Calculated properties

Formula  Symmetry  Method  Plasma energy [eV]  Root-mean-square Fermi velocity [×10⁵ m/s]  Bulk resistivity × electron mean free path [×10⁻¹⁶ Ω m²]  Minimum plasma frequency [eV]  Maximum plasma frequency [eV]  ρλ along the most favorable axis [×10⁻¹⁶ Ω m²]
Sc3 Zr2  C2/c  r2SCAN  2.16  1.74  20.6  2.00  2.36  18.1